First-principles data

RPBE on r2SCAN geometries gives one impact of a neutral 15 eV Ar atom on F/Si(100) at a coverage of 13.5 atoms/nm² (starting from the clean p(2×2) buckled-dimer surface) (incident along the normal, on a line that passes 0.72 Å from F 1.0 Å above the top and 1.81 Å from Si 0.2 Å below the top, slab at 0 K, at the moment of the greatest force on the projectile) (remark: not checked against measurements; one trajectory, not a mean) a potential energy with respect to the substrate at rest and the projectile at infinite separation of 6.05 eV.
PBEsol on r2SCAN geometries predicts that one impact of a neutral 15 eV Ar atom on bare a-Al<sub>2</sub>O<sub>3</sub> surface (incident along the normal, aimed at a point 0.1 Å from the middle of the widest gap between the top atoms, on a line that passes 0.60 Å from O 1.6 Å below the top and 1.78 Å from Al 1.7 Å below the top, slab at 0 K, at the moment of the greatest force on the projectile) (remark: not checked against measurements; one trajectory, not a mean; a learned potential made the glass) has a potential energy with respect to the substrate at rest and the projectile at infinite separation of 5.28 eV.